We ran PW91 on a slab cut parallel to the (001) plane of Si2Ti (about 9 Å thick, with Zr for the outermost Ti) and found that its calculated band gap is 0.00 eV. When a sheet of InOCl (Pmmn) (2 layers) is calculated with PBE+D3(BJ), the effective mass of electrons is 0.34 mₑ.